Relaxed structures from a DFT study of these cases:
- C on Ga's site with added H near the interface of Al2O3 on cation-terminated In0.5Ga0.5As(001)
- C on Ga's site near the interface of Al2O3 on cation-terminated In0.5Ga0.5As(001)

They can include metastable forms and reference structures, such as a clean host or a free molecule. Learned potentials proposed many of the starting structures, and made any amorphous part.

A periodic cell (Al58As48CGa27H2In28O98, net moment 1 μB), relaxed in r2SCAN:
262
Lattice="11.849 0 0 0 11.7451 0 0.4268 0.5867 31.418" pbc="T T T"
In 6.521 5.629 0.019
In 0.475 0.112 0.064
Ga 9.095 3.131 0.1
O 7.875 10.582 0.137
Ga 2.667 3.303 0.253
In 11.426 6.596 0.27
In 6.131 0.047 0.467
Ga 2.913 9.154 0.857
Ga 8.97 9.262 0.859
As 4.391 4.724 1.531
As 7.658 1.791 1.665
As 10.266 4.696 1.667
As 1.689 1.653 1.837
As 1.551 7.449 1.83
As 7.537 7.449 1.76
As 10.553 10.76 1.892
As 4.429 10.603 2.018
In 0.051 3.195 3.137
In 5.931 3.24 3.088
Ga 9.021 0.333 3.242
Ga 3.103 6.058 3.204
Ga 8.887 6.045 3.254
In 6 8.934 3.303
In 0.081 9.088 3.325
Ga 3.008 0.318 3.405
As 4.471 1.761 4.73
As 10.316 1.804 4.73
As 1.696 4.603 4.658
As 7.532 4.592 4.706
As 10.304 7.534 4.689
As 7.639 10.497 4.656
As 4.339 7.556 4.753
As 1.69 10.511 4.804
In 0.095 6.09 6.144
In 6.025 0.196 6.162
In 11.89 0.267 6.18
Ga 3.051 3.173 6.177
Ga 8.927 3.185 6.203
In 5.979 6.087 6.186
Ga 3.022 9.04 6.247
Ga 8.958 9.012 6.161
As 1.679 1.705 7.646
As 10.329 4.639 7.646
As 10.316 10.485 7.625
As 7.595 1.678 7.657
As 4.395 4.623 7.669
As 7.592 7.543 7.658
As 1.657 7.554 7.674
As 4.399 10.508 7.675
Ga 3.002 0.219 9.138
Ga 8.958 0.192 9.098
In 6.002 3.151 9.132
In 11.94 3.179 9.119
Ga 3.032 6.084 9.122
Ga 8.965 6.067 9.145
In 5.97 8.995 9.12
In 11.89 9.024 9.128
As 10.36 1.651 10.548
As 7.583 10.469 10.548
As 4.376 1.703 10.586
As 7.629 4.558 10.647
As 1.665 4.658 10.608
As 4.4 7.504 10.61
As 10.33 7.532 10.619
As 1.599 10.508 10.624
Ga 3.027 3.183 12.05
Ga 2.966 8.972 12.001
Ga 8.906 8.987 12.024
In 5.989 11.949 11.995
Ga 9.054 3.056 12.09
In 6.033 6.054 12.103
In 11.92 6.076 12.137
In 11.879 0.259 12.159
As 4.381 10.426 13.371
As 7.731 1.435 13.571
As 1.645 1.803 13.552
As 4.465 4.542 13.556
As 10.377 4.536 13.599
As 7.636 7.527 13.569
As 1.606 7.633 13.594
As 10.062 10.578 13.563
C 8.594 11.592 14.39
Ga 3.051 11.938 14.743
Ga 3.077 6.101 14.945
In 6.056 9.15 14.915
Ga 9.028 6.028 15.041
In 6.097 3.051 15.084
In 11.732 9.065 15.123
In 11.893 3.125 15.26
As 7.707 10.926 16.01
As 1.577 10.729 16.251
As 4.495 1.406 16.353
As 4.523 7.576 16.362
As 10.308 1.426 16.483
As 1.798 4.694 16.496
As 7.717 4.526 16.551
As 10.381 7.404 16.679
Ga 2.917 9.068 17.376
Ga 8.828 9.198 17.38
Ga 3.11 2.919 17.647
In 6.474 6.482 17.748
In 0.375 0.609 18.038
Ga 9.025 2.783 18.021
O 1.556 8.021 18.139
O 7.36 8.304 18.227
In 6.077 0.553 18.343
In 0.55 6.198 18.306
O 1.691 2.146 18.63
O 7.882 1.509 18.941
O 4.396 3.364 18.936
O 8.795 10.224 19.029
H 9.61 3.741 19.093
O 2.871 10.038 19.063
O 3.392 6.046 19.505
O 4.317 0.767 19.628
Al 1.391 9.028 19.559
O 5.793 10.373 19.59
Al 7.268 9.364 19.664
O 0.77 4.651 19.779
Al 4.627 4.884 19.764
O 6.106 5.899 19.752
O 11.533 9.359 19.788
O 11.724 11.773 19.985
Al 1.198 2.988 20.091
Al 10.234 10.678 20.083
Al 4.068 10.838 20.119
O 11.829 6.987 20.457
Al 4.401 2.303 20.6
Al 8.054 1.51 20.756
O 11.507 2.528 20.823
O 6.308 2.235 20.897
O 2.298 8.357 20.928
Al 3.138 6.851 20.984
O 9.613 0.524 21.101
O 2.648 2.978 21.106
O 7.237 8.268 21.109
Al 0.5 5.551 21.252
Al 6.244 6.767 21.327
Al 11.045 8.376 21.299
O 9.621 9.571 21.349
O 4.807 4.079 21.361
O 8.605 3.129 21.511
Al 11.47 0.866 21.624
O 3.241 10.655 21.783
Al 10.338 3.317 21.943
Al 6.751 3.73 21.902
O 7.382 11.964 21.924
O 2.168 5.707 21.997
O 4.599 6.975 21.964
O 4.342 1.248 22.192
O 10.998 4.944 22.23
O 6.971 5.487 22.33
O 1.291 0.959 22.387
Al 3.108 4.127 22.44
O 9.933 7.434 22.443
Al 8.53 8.597 22.443
Al 2.194 9.284 22.448
O 0.371 9.093 22.493
Al 6.023 1.127 22.612
Al 9.019 11.537 22.796
Al 2.913 12.137 22.818
O 10.898 11.476 23.024
O 11.051 2.357 23.256
O 6.558 2.738 23.356
Al 10.307 6.073 23.474
O 1.647 3.781 23.607
O 2.919 8.132 23.616
O 8.596 9.995 23.633
O 4.206 4.786 23.692
Al 1.079 2.092 23.792
Al 3.851 6.596 23.794
O 7.636 7.73 23.779
Al 11.839 10.25 23.799
O 8.873 1.202 23.949
Al 7.293 6.033 24.025
O 1.826 10.361 24.05
O 8.979 5.216 24.227
O 6.206 0.496 24.378
O 2.83 1.306 24.365
O 11.786 6.396 24.426
Al 7.367 1.813 24.599
Al 1.216 5.142 24.722
O 5.331 6.854 24.712
Al 10.349 1.709 24.897
Al 2.436 9.008 25.081
Al 8.211 8.97 25.061
O 12.127 1.48 25.236
Al 5.077 4.653 25.235
O 6.832 4.817 25.232
O 2.667 5.974 25.242
O 11.053 9.579 25.221
O 6.392 9.573 25.375
O 9.496 7.587 25.531
Al 8.567 4.174 25.698
Al 11.435 7.795 25.691
O 10.268 3.387 25.78
Al 6.115 11.252 25.849
Al 3.726 1.474 25.885
Al 5.43 8.191 25.883
O 4.665 3.036 25.962
O 7.859 2.552 26.068
O 1.278 8.34 26.199
O 3.76 8.783 26.203
O 9.78 0.523 26.273
O 1.067 4.332 26.303
O 4.605 11.815 26.541
O 8.621 9.723 26.671
Al 10.315 10.527 26.686
Al 0.773 1.065 26.84
O 4.566 5.373 26.889
Al 2.654 5.127 27.012
O 11.165 6.593 27.04
Al 9.4 6.675 27.038
O 2.428 1.504 27.127
Al 11.453 3.683 27.085
O 6.598 7.495 27.072
O 12.125 11.191 27.055
O 8.747 5.066 27.247
O 6.978 12.072 27.207
Al 8.489 1.3 27.366
Al 2.629 8.116 27.582
Al 4.887 3.676 27.734
O 11.581 2.086 27.869
O 1.945 6.474 27.972
Al 7.654 8.862 28.013
Al 5.627 6.349 28.114
O 3.136 3.83 28.206
O 10.842 9.467 28.203
Al 12.134 6.225 28.437
O 4.193 7.575 28.391
O 6.073 9.728 28.429
Al 5.441 12.113 28.355
O 4.941 2.103 28.468
O 8.831 2.687 28.532
O 6.295 4.63 28.467
O 8.883 7.484 28.45
Al 12.236 10.426 28.61
Al 8.041 4.238 28.714
O 11.776 4.513 28.683
O 1.985 9.539 28.679
Al 3.109 1.968 28.762
O 9.255 12.07 28.826
Al 10.586 1.422 29.225
O 3.735 11.914 29.152
Al 5.215 8.577 29.422
Al 10.006 8.488 29.451
O 8.455 9.521 29.502
O 6.201 7.122 29.742
O 11.456 7.199 29.672
O 11.772 11.779 29.716
Al 3.044 10.482 29.763
Al 8.094 11.174 29.792
O 6.535 12.035 29.837
O 1.739 2.142 29.916
Al 0.654 3.547 30.019
O 8.335 4.753 30.438
O 10.906 2.685 30.567
O 4.195 9.382 30.582
H 4.134 3.243 30.7
O 1.5 4.653 31.078
O 10.447 8.798 31.183
O 2.146 10.772 31.247

A periodic cell (Al58As48CGa27H2In28O98, net moment 1 μB), relaxed in r2SCAN:
262
Lattice="11.849 0 0 0 11.7451 0 0.4268 0.5867 31.418" pbc="T T T"
In 6.535 5.639 0.026
In 0.474 0.118 0.068
Ga 9.104 3.142 0.103
O 7.892 10.602 0.132
Ga 2.673 3.319 0.253
In 11.435 6.617 0.277
In 6.147 0.07 0.46
Ga 2.924 9.179 0.864
Ga 8.988 9.285 0.861
As 4.396 4.75 1.532
As 7.661 1.822 1.667
As 10.269 4.72 1.667
As 1.693 1.676 1.837
As 1.56 7.478 1.836
As 7.548 7.478 1.759
As 10.562 10.789 1.902
As 4.439 10.64 2.014
In 0.064 3.231 3.135
In 5.941 3.28 3.098
Ga 9.033 0.382 3.242
Ga 3.118 6.097 3.206
Ga 8.9 6.084 3.258
In 6.017 8.977 3.3
In 0.101 9.124 3.334
Ga 3.024 0.357 3.408
As 7.648 10.559 4.645
As 4.478 1.807 4.737
As 10.323 1.858 4.734
As 1.702 4.649 4.65
As 7.54 4.643 4.715
As 10.314 7.58 4.692
As 4.352 7.608 4.75
As 1.706 10.558 4.811
In 0.11 6.135 6.145
Ga 8.977 9.091 6.146
In 6.046 0.256 6.168
In 11.902 0.322 6.179
Ga 3.05 3.228 6.174
Ga 8.941 3.248 6.219
In 5.997 6.156 6.193
Ga 3.048 9.095 6.256
As 1.674 1.769 7.646
As 7.601 7.661 7.637
As 10.333 10.547 7.633
As 7.622 1.726 7.672
As 4.398 4.685 7.651
As 10.337 4.717 7.664
As 1.667 7.612 7.67
As 4.426 10.571 7.685
Ga 8.992 0.248 9.134
Ga 3.019 0.293 9.125
In 6.01 3.22 9.105
In 11.911 3.209 9.136
Ga 3.042 6.144 9.111
Ga 8.981 6.221 9.117
In 11.912 9.087 9.132
In 6.02 9.103 9.161
As 7.618 4.728 10.536
As 10.321 1.733 10.615
As 4.401 1.759 10.561
As 1.652 4.718 10.579
As 4.414 7.587 10.586
As 1.623 10.576 10.617
As 7.613 10.57 10.635
As 10.334 7.663 10.668
Ga 8.871 3.203 12.033
Ga 3.051 3.255 11.983
Ga 3.018 9.057 11.992
In 6.085 0.425 12.066
In 6.039 6.138 12.07
In 11.925 6.141 12.117
In 11.888 0.295 12.16
Ga 8.926 9.107 12.158
As 4.474 10.503 13.338
As 1.74 1.791 13.482
As 4.427 4.649 13.499
As 10.352 4.586 13.534
As 7.752 1.712 13.576
As 7.691 7.508 13.6
As 1.683 7.638 13.557
As 10.286 10.573 13.771
Ga 3.128 11.95 14.745
In 6.052 3.145 14.904
Ga 3.076 6.114 14.929
In 6.146 9.194 14.857
In 11.908 3.089 15.032
Ga 9.072 5.993 15.101
In 11.853 8.933 15.133
C 9.384 11.596 15.191
As 7.827 10.857 16.149
As 1.666 10.665 16.216
As 10.285 1.225 16.292
As 4.547 1.457 16.306
As 4.583 7.598 16.339
As 1.761 4.633 16.445
As 7.662 4.475 16.538
As 10.422 7.367 16.723
Ga 2.961 9.025 17.415
Ga 8.833 9.092 17.49
Ga 3.086 2.871 17.615
Ga 8.884 2.604 17.825
In 6.461 6.431 17.771
In 0.446 0.428 18.013
O 1.575 7.972 18.14
In 6.058 0.46 18.292
In 0.566 6.141 18.279
O 7.37 8.211 18.32
O 1.61 2.106 18.563
H 9.991 3.297 18.675
O 7.853 1.448 18.916
O 4.346 3.329 18.928
O 2.842 10.004 19.086
O 8.78 10.165 19.107
O 3.381 6.02 19.499
O 4.306 0.722 19.604
Al 1.378 8.954 19.575
O 5.764 10.313 19.599
Al 7.244 9.321 19.713
O 0.756 4.616 19.764
Al 4.6 4.843 19.761
O 6.088 5.844 19.77
O 11.53 9.334 19.807
O 11.693 11.761 19.96
Al 1.175 2.943 20.058
Al 10.225 10.644 20.116
Al 4.051 10.802 20.129
O 11.854 6.972 20.471
Al 4.389 2.259 20.578
Al 8.048 1.475 20.736
O 11.498 2.501 20.819
O 6.303 2.205 20.873
O 2.307 8.323 20.945
Al 3.134 6.814 20.988
O 9.607 0.494 21.106
O 2.626 2.933 21.079
Al 0.502 5.516 21.243
O 7.223 8.233 21.153
Al 6.234 6.727 21.338
Al 11.048 8.343 21.324
O 4.786 4.032 21.355
O 9.636 9.546 21.4
O 8.607 3.109 21.453
Al 11.459 0.847 21.63
O 3.237 10.625 21.793
Al 10.331 3.289 21.934
Al 6.74 3.696 21.881
O 7.375 11.929 21.908
O 2.166 5.664 21.989
O 4.59 6.938 21.972
O 4.338 1.214 22.175
O 10.997 4.913 22.22
O 6.967 5.446 22.331
O 1.285 0.925 22.385
Al 3.102 4.082 22.431
O 9.928 7.392 22.45
Al 8.529 8.561 22.47
O 0.375 9.061 22.51
Al 2.194 9.254 22.46
Al 6.02 1.093 22.603
Al 9.013 11.498 22.799
Al 2.909 12.109 22.819
O 10.894 11.447 23.025
O 11.042 2.324 23.247
O 6.567 2.703 23.334
Al 10.315 6.033 23.475
O 1.638 3.749 23.601
O 2.915 8.104 23.627
O 4.197 4.753 23.684
O 8.579 9.966 23.651
Al 1.075 2.061 23.789
Al 3.837 6.561 23.793
O 7.63 7.69 23.802
Al 11.84 10.228 23.809
O 8.867 1.174 23.939
Al 7.312 5.987 24.021
O 1.827 10.338 24.059
O 8.985 5.173 24.221
O 6.202 0.469 24.369
O 2.83 1.292 24.356
O 11.786 6.363 24.43
Al 7.362 1.787 24.592
Al 1.214 5.107 24.724
O 5.307 6.809 24.729
Al 10.343 1.68 24.895
Al 8.199 8.94 25.079
Al 2.433 8.984 25.091
O 12.121 1.449 25.23
Al 5.069 4.666 25.238
O 6.832 4.791 25.233
O 2.663 5.939 25.244
O 11.048 9.555 25.227
O 6.378 9.545 25.378
O 9.493 7.561 25.539
Al 8.566 4.145 25.704
Al 11.431 7.77 25.696
O 10.266 3.36 25.778
Al 6.106 11.228 25.846
Al 3.724 1.468 25.881
Al 5.421 8.159 25.887
O 4.658 3.034 25.958
O 7.857 2.524 26.061
O 1.272 8.315 26.205
O 3.755 8.758 26.215
O 9.773 0.498 26.266
O 1.062 4.304 26.306
O 4.599 11.804 26.532
O 8.614 9.699 26.679
Al 10.309 10.506 26.691
Al 0.768 1.048 26.839
O 4.56 5.365 26.904
Al 2.647 5.107 27.018
O 11.162 6.571 27.047
Al 9.397 6.655 27.05
O 2.422 1.493 27.12
Al 11.445 3.666 27.089
O 6.591 7.475 27.079
O 12.121 11.174 27.059
O 8.748 5.044 27.249
O 6.973 12.05 27.2
Al 8.484 1.278 27.363
Al 2.624 8.099 27.597
Al 4.886 3.664 27.732
O 11.574 2.068 27.866
O 1.94 6.455 27.978
Al 7.646 8.843 28.025
Al 5.621 6.335 28.13
O 3.132 3.812 28.206
O 10.836 9.454 28.207
Al 12.129 6.21 28.448
O 4.185 7.562 28.411
O 6.066 9.715 28.431
Al 5.439 12.099 28.352
O 4.94 2.089 28.461
O 8.825 2.667 28.531
O 6.294 4.616 28.473
O 8.88 7.468 28.459
Al 12.227 10.416 28.619
Al 8.038 4.222 28.72
O 11.771 4.497 28.685
O 1.976 9.525 28.688
Al 3.106 1.955 28.757
O 9.256 12.051 28.817
O 3.732 11.901 29.142
Al 10.579 1.413 29.227
Al 5.21 8.57 29.431
Al 10.003 8.479 29.459
O 8.447 9.506 29.512
O 6.204 7.119 29.747
O 11.449 7.189 29.679
O 11.767 11.773 29.72
Al 3.039 10.476 29.765
Al 8.094 11.164 29.791
O 6.537 12.028 29.832
O 1.74 2.134 29.915
Al 0.656 3.539 30.023
O 8.342 4.753 30.435
O 10.906 2.681 30.568
O 4.194 9.384 30.588
H 4.141 3.262 30.698
O 1.503 4.655 31.07
O 10.463 8.819 31.18
O 2.15 10.784 31.249

A periodic cell (Al58As48CGa27H2In28O98, charge +2, net moment 1 μB), relaxed in r2SCAN:
262
Lattice="11.849 0 0 0 11.7451 0 0.4268 0.5867 31.418" pbc="T T T"
In 6.52 5.636 0.013
In 0.481 0.105 0.066
Ga 9.089 3.131 0.093
O 7.897 10.59 0.137
Ga 2.664 3.303 0.239
In 11.423 6.605 0.263
In 6.146 0.045 0.474
Ga 2.924 9.149 0.858
Ga 8.983 9.267 0.862
As 4.406 4.713 1.533
As 7.677 1.787 1.679
As 10.28 4.692 1.664
As 1.714 1.647 1.838
As 1.566 7.438 1.831
As 7.558 7.445 1.765
As 10.578 10.749 1.903
As 4.448 10.594 2.023
In 0.078 3.198 3.123
In 5.954 3.242 3.093
Ga 9.055 0.332 3.244
Ga 3.129 6.052 3.201
Ga 8.914 6.041 3.253
In 6.029 8.932 3.303
In 0.116 9.081 3.331
Ga 3.039 0.317 3.406
As 4.503 1.757 4.745
As 10.366 1.794 4.734
As 1.73 4.589 4.664
As 7.567 4.586 4.72
As 10.339 7.527 4.702
As 7.674 10.494 4.663
As 4.376 7.551 4.76
As 1.73 10.505 4.817
In 0.135 6.074 6.14
In 6.066 0.194 6.163
In 0.101 0.273 6.19
Ga 3.086 3.168 6.188
Ga 8.969 3.164 6.194
In 6.026 6.096 6.187
Ga 3.075 9.037 6.249
Ga 9.006 9.02 6.159
As 10.385 4.592 7.646
As 10.364 10.503 7.643
As 1.747 1.688 7.698
As 7.65 1.657 7.677
As 4.449 4.618 7.675
As 1.708 7.543 7.671
As 7.644 7.559 7.669
As 4.454 10.507 7.7
Ga 9.015 0.19 9.135
In 6.05 3.134 9.118
Ga 9.023 6.045 9.084
Ga 3.086 6.078 9.106
In 6.053 9.033 9.142
In 11.961 9.039 9.097
Ga 3.097 0.218 9.189
In 11.965 3.128 9.15
As 10.418 7.479 10.541
As 1.736 4.619 10.591
As 7.681 4.57 10.614
As 4.463 7.518 10.591
As 7.682 10.458 10.642
As 10.377 1.638 10.664
As 4.534 1.667 10.673
As 1.65 10.5 10.657
Ga 3.091 3.148 12.022
In 6.059 6.029 12.049
Ga 8.99 8.829 11.973
Ga 3.075 8.995 11.986
Ga 9.107 3.182 12.115
In 0.189 6.105 12.071
In 6.234 0.271 12.167
In 11.895 11.925 12.229
As 4.465 10.501 13.373
As 1.715 1.756 13.546
As 4.479 4.565 13.528
As 10.447 4.662 13.573
As 7.703 7.419 13.56
As 1.785 7.567 13.561
As 10.292 10.127 13.592
As 7.847 1.755 13.817
In 6.146 9.121 14.763
Ga 3.128 11.946 14.798
Ga 3.178 6.09 14.947
In 6.037 3.215 15.125
In 11.978 3.205 15.086
Ga 9.091 6.023 15.116
In 11.919 8.765 15.132
C 8.857 0.826 15.237
As 8.555 10.661 15.312
As 1.576 10.684 16.185
As 4.596 1.412 16.392
As 10.208 1.626 16.41
As 4.581 7.674 16.359
As 1.852 4.67 16.476
As 7.661 4.62 16.623
As 10.442 7.339 16.777
Ga 2.931 9.106 17.407
Ga 8.979 9.233 17.456
Ga 3.089 2.871 17.651
In 6.471 6.607 17.801
In 0.431 0.456 18.016
Ga 8.886 2.925 18.03
O 1.572 8.019 18.123
O 7.38 8.456 18.168
In 0.656 6.156 18.314
In 5.939 0.816 18.63
O 1.56 2.161 18.557
O 7.898 1.559 18.932
O 4.352 3.345 18.943
H 9.82 3.681 19.003
O 8.789 10.354 18.981
O 2.817 10.054 19.076
O 3.329 6.025 19.502
Al 1.356 8.982 19.572
O 5.761 10.499 19.624
O 4.101 0.803 19.681
O 6.052 5.927 19.745
Al 7.245 9.475 19.654
O 0.716 4.655 19.787
Al 4.588 4.881 19.758
O 11.516 9.411 19.772
O 11.662 11.852 19.944
Al 1.125 2.982 20.074
Al 10.213 10.732 20.093
Al 3.99 10.852 20.156
O 11.856 7.036 20.443
Al 4.287 2.318 20.675
Al 8.047 1.519 20.774
O 6.243 2.191 20.806
O 11.445 2.559 20.825
O 2.3 8.36 20.928
Al 3.107 6.841 20.993
O 9.584 0.535 21.114
O 2.578 3.002 21.101
O 7.189 8.305 21.054
Al 0.45 5.577 21.258
Al 6.211 6.793 21.331
Al 11.014 8.398 21.286
O 9.566 9.568 21.284
O 4.776 4.061 21.351
O 8.552 3.147 21.477
Al 11.422 0.92 21.669
O 3.207 10.649 21.803
Al 6.686 3.725 21.873
O 7.349 11.961 21.903
Al 10.286 3.352 21.957
O 2.12 5.712 21.995
O 4.565 6.971 21.96
O 4.294 1.236 22.224
O 10.944 4.977 22.227
O 6.927 5.481 22.302
O 1.26 0.971 22.39
O 9.909 7.455 22.417
Al 8.492 8.603 22.412
Al 3.027 4.143 22.465
O 0.346 9.112 22.474
Al 2.166 9.275 22.453
Al 5.977 1.074 22.635
Al 8.986 11.541 22.811
Al 2.859 12.107 22.865
O 10.863 11.466 23.009
O 11.007 2.341 23.234
O 6.519 2.7 23.301
Al 10.259 6.113 23.493
O 1.59 3.791 23.613
O 2.886 8.133 23.621
O 8.569 9.987 23.606
O 4.166 4.782 23.683
O 7.601 7.721 23.732
Al 1.058 2.095 23.811
Al 3.813 6.596 23.818
Al 11.815 10.256 23.798
O 8.836 1.212 23.935
Al 7.246 6.025 24.007
O 1.809 10.378 24.04
O 8.938 5.21 24.203
O 6.189 0.478 24.377
O 2.785 1.316 24.382
O 11.76 6.413 24.418
Al 7.327 1.82 24.591
Al 1.174 5.155 24.74
O 5.313 6.85 24.702
Al 10.308 1.713 24.908
Al 8.184 8.96 25.042
Al 2.418 9.022 25.088
O 12.086 1.478 25.233
Al 5.041 4.641 25.233
O 6.794 4.792 25.198
O 2.638 5.974 25.239
O 11.027 9.578 25.211
O 6.373 9.562 25.356
O 9.47 7.569 25.491
Al 8.535 4.175 25.689
Al 11.419 7.805 25.692
O 10.242 3.393 25.769
Al 3.7 1.467 25.901
Al 5.412 8.185 25.884
Al 6.095 11.236 25.86
O 4.642 3.024 25.955
O 7.834 2.551 26.052
O 1.257 8.35 26.197
O 3.744 8.779 26.199
O 9.745 0.521 26.259
O 1.037 4.332 26.309
O 4.58 11.802 26.532
O 8.603 9.71 26.65
Al 10.289 10.528 26.686
Al 0.746 1.064 26.839
O 4.542 5.366 26.881
Al 2.631 5.12 27.023
O 11.139 6.599 27.03
Al 9.372 6.677 27.021
O 12.098 11.189 27.046
O 2.4 1.497 27.134
Al 11.419 3.683 27.092
O 6.584 7.484 27.06
O 8.714 5.071 27.232
O 6.957 12.069 27.206
Al 8.464 1.302 27.369
Al 2.614 8.113 27.587
Al 4.869 3.669 27.734
O 11.554 2.083 27.864
O 1.921 6.474 27.967
Al 7.637 8.86 28.006
Al 5.611 6.344 28.112
O 3.117 3.822 28.204
O 10.823 9.464 28.191
Al 12.108 6.225 28.43
O 8.867 7.486 28.436
O 4.18 7.569 28.386
O 6.05 9.725 28.405
Al 5.429 12.103 28.367
O 4.923 2.094 28.459
O 8.793 2.691 28.52
O 6.272 4.629 28.464
Al 12.221 10.418 28.602
Al 8.017 4.242 28.711
O 11.754 4.513 28.685
O 1.971 9.536 28.677
Al 3.092 1.959 28.767
O 9.25 12.071 28.818
Al 10.589 1.405 29.232
O 3.722 11.908 29.155
Al 9.99 8.486 29.445
Al 5.204 8.576 29.414
O 8.437 9.52 29.494
O 6.195 7.125 29.734
O 11.436 7.199 29.667
O 11.771 11.77 29.715
Al 3.03 10.476 29.766
Al 8.096 11.175 29.794
O 6.531 12.026 29.843
O 1.724 2.14 29.921
Al 0.639 3.548 30.022
O 8.327 4.755 30.435
O 10.894 2.68 30.564
O 4.19 9.379 30.577
H 4.133 3.259 30.68
O 1.492 4.65 31.082
O 10.445 8.806 31.173
O 2.147 10.764 31.259
